Simulation summary

1. strontium carbide (SrC2) (Immm): r²SCAN electron effective mass along c 0.42 m_e, electron effective mass along b 0.87 m_e, effective mass of electrons along the crystallographic a axis 1.2 m_e
2. CsRhTe2 (R-3m): r2SCAN+rVV10 in-plane (ab) electron effective mass 0.22 m_e, electron effective mass along c 0.47 m_e
3. Zn2CoTeO6 (C2/c): r2SCAN+U electron effective mass along an axis tilted 13 degrees from [10−1] 0.30 m_e, electron effective mass along b 0.32 m_e, electron effective mass along an axis tilted 19 degrees from [101] 0.33 m_e
4. Y5As2O10Cl (C2/m): r²SCAN m_e* at 5° from the ab-plane normal 0.94 m_e, electron effective mass along b 1.4 m_e, effective electron mass at 5° to the a direction 4.8 m_e
5. CuPt-type In0.5Ga0.5As: r2SCAN+rVV10 in-plane (ab) electron effective mass 0.028 m_e, electron effective mass along c 0.050 m_e
6. Sr2RhF8 (C2/m): r²SCAN effective mass of electrons along the crystallographic a axis 32 m_e
7. MgB9N (R-3m): r²SCAN in-plane (ab) electron effective mass 0.48 m_e, electron effective mass along c 0.40 m_e
8. Ca2FeCrO5 (Pnma): r2SCAN+U electron effective mass along b 6.4 m_e, effective mass of electrons along the crystallographic a axis 19 m_e, electron effective mass along c 23 m_e
9. BaBi2Te4 (Cmcm): r2SCAN+rVV10 effective mass of electrons along the crystallographic a axis 0.10 m_e, electron effective mass along b 0.25 m_e, electron effective mass along c 0.60 m_e
10. Rb2CaZrSe4 (P2/m): r2SCAN+rVV10 electron effective mass along b 0.28 m_e, effective electron mass m*_e (∥ [101]) 1.2 m_e, electron effective mass along an axis tilted 7 degrees from [10−1] 6.3 m_e
11. Rb2Sc2UTe6 (C2/m): r2SCAN+rVV10 effective mass of electrons along the crystallographic a axis 3.7 m_e, electron effective mass along b 6.1 m_e
12. chromium tantalate (CrTaO4) (C2/m): r2SCAN+U electron effective mass along b 0.57 m_e, effective mass of electrons along the crystallographic a axis 2.2 m_e